According to HSE06-D3//r2SCAN+rVV10, Zr(NEtMe)4 adsorbed on fluorinated α-Al2O3(0001), with 15.3 bridging F per nm² (adsorbed without dissociation, 0.73/nm²) (remark: not checked against measurements) has an Ead (negative values indicate attraction to the surface) of -0.90 eV.
According to rev-vdW-DF2//r2SCAN+rVV10, RuCp2 adsorbed on hydroxylated rutile SnO2(110), with 4.7 terminal OH and 4.7 bridging OH per nm² (adsorbed without dissociation, 0.78/nm²) (remark: not checked against measurements; the gap nearly closes, so it's sensitive to the cell and method; depends on the slab's thickness) has an Ead (negative values indicate attraction to the surface) of -0.60 eV.
At the CCSD(T)-corrected RPA+rSE//r2SCAN+rVV10 level, AlMe3 adsorbed on amorphous Si3N4 with 4.3 NH2 and 4.3 NH per nm² (adsorbed without dissociation, 0.86/nm²) (remark: not checked against measurements; one small patch, and a learned potential made the glass; counts from the monomer, though the vapour can be largely dimers; the surface is metastable, as it has a lower form) shows an Ead (negative values indicate attraction to the surface) of -1.56 eV.
At the rev-vdW-DF2//r2SCAN+rVV10 level, TaCl5 adsorbed on chlorinated rutile TiO2(110), with 2.6 terminal Cl and 2.6 bridging Cl per nm² (coverage 0.87 per nm², intact) (remark: not checked against measurements; depends on the slab's thickness) shows an Ead (negative values indicate attraction to the surface) of -0.85 eV.
According to rev-vdW-DF2, C2H2/Co(0001), clean surface (adsorbed without dissociation, 1.19/nm²) (remark: the same calculation in r2SCAN+rVV10 missed its lab check) has an Ead (negative values indicate attraction to the surface) of -2.93 eV.
According to rev-vdW-DF2, Ru(acac)2(CO)2 adsorbed on Ru(0001) precovered with 1.9 acac per nm² (1.59 nm² cell, acac: acetylacetonate) (remark: this method missed its lab check on clean surfaces) has an adsorption energy, with more negative values meaning stronger binding of -2.20 eV and an adsorption energy difference from the bare surface (positive if weaker) of 0.68 eV.
According to HSE06-D3//r2SCAN+rVV10, atomic nitrogen on the bare GaN(10-10) surface (areal density of adsorbates: 1.01 nm⁻²) (remark: not checked against measurements; at best metastable, as a reacted form is lower in r2SCAN+rVV10; a bond of the surface opens) has an Ead (negative values indicate attraction to the surface) of -2.25 eV and a binding energy relative to ½ N2 (negative = more stable than ½ N2) of 2.65 eV.
At the r2SCAN+rVV10 level, acetic acid adsorbed on diamond(100)-(2×1), with one H on each dimer atom (adsorbed without dissociation, 0.99/nm²) (remark: not checked against measurements) shows an Ead (negative values indicate attraction to the surface) of -0.31 eV.
At the HSE06-D3//r2SCAN+rVV10 level, SiMe3(NHSiMe3) adsorbed on Si0.5Ge0.5(100)-(2×1), with one H on each dimer atom (coverage 0.82 per nm², intact) (remark: not checked against measurements; one random arrangement of the alloy) shows an Ead (negative values indicate attraction to the surface) of -0.67 eV.
According to r2SCAN+rVV10//rev-vdW-DF2, dmbd adsorbed on Al-terminated RuAl(100) (dmbd: 2,3-dimethylbutadiene) (remark: the same calculation in rev-vdW-DF2 missed its lab check) has an adsorption energy, with more negative values meaning stronger binding of -1.93 eV and a ΔEf [CH4(g)/H2(g) reference] of 4.58 eV.
According to HSE06-D3//r2SCAN+rVV10, atomic N adsorbed on amorphous SiO2 with 4.1 Si-CH3 per nm² (areal density of adsorbates: 0.69 nm⁻²) (remark: not checked against measurements; one small patch, and a learned potential made the glass; at best metastable, as a reacted form is lower in r2SCAN+rVV10; a bond of the surface opens) has an Ead (negative values indicate attraction to the surface) of -0.96 eV and a binding energy relative to ½ N2 (negative = more stable than ½ N2) of 3.94 eV.
According to r2SCAN+rVV10//rev-vdW-DF2, WOI(ads) on Si-terminated WSi2(112), tetragonal phase (remark: the same calculation in rev-vdW-DF2 missed its lab check) has an adsorption energy, with more negative values meaning stronger binding of -6.46 eV and a formation energy referenced to solid W and gas-phase HI, H2O and H2 of -2.39 eV.